Computed values

formula  space group  system  functional  remark  result  lab value
LaTaGe  P4/nmm  (100) surface, 10.1 Å film  optB88-vdW  -  work function 2.87 eV  -
BaAu2InBi  I-4m2  (100) surface, 4.7 Å film  DFT (PBEsol)  -  work function 3.54 eV  -
Rh$_{3}$Sn$_{4}$(10-11) surface  #166  3.5 Å thick film  vdW-DF-C09  doubtful: it includes the strain energy of another functional's geometry  surface energy 1.27 J/m²  -
FeSi(110) surface  #221  5.8 Å thick film  DFT (PBEsol)  -  density of states within about 0.2 eV of the Fermi level 1.009 states/eV per atom  -
TiCoSi  #189  Ag substituting for Ti, 1 out of 9  DFT (PBEsol)  doubtful: the average over energy may be far from the value at the Fermi level itself, and can even change the other way  density of states within about 0.4 eV of the Fermi level 0.725 states/eV per atom  -
MoRh8  I4/mmm  -  DFT (PBEsol)  -  volume 13.7 Å³ per atom  -
ZnSiO$_{3}$  #30  -  DFT (PBEsol)  -  energy of formation -2.10 eV per atom  ZnSiO3 (phase not stated): formation enthalpy -1260 kJ/mol (298 K)
CaGe$_{2}$  #164  Y substituting for Ca (7-fold site), 1 out of 12  PET-OMat-S (machine-learned potential)  -  substitution energy 0.00 eV  -